Calculated properties

DFT-r2SCAN predicts that carbon on the silicon site at the undissociated 60° dislocation in cubic Si [Fd3̄m] (Burgers vector 1/2⟨110⟩, line along ⟨110⟩, glide plane (111), core structure: glide set, with a 5/7 ring and its core atoms paired along the line, one defect per 15.4 Å of line) (remark: this method missed its lab check) has a binding energy to the dislocation (positive if they attract, Fermi level 0.21 eV above the valence band) of 1.33 eV and a binding energy to the dislocation (positive if they attract, Fermi level 0.34 eV above the valence band) of 1.33 eV.